First-principles data

Formula & Symmetry & Case & Theory & Theoretical minimum direct energy gap [eV] \\
\hline
Ga2GeSe & I-42d & at 2 GPa & TASK & 1.562 \\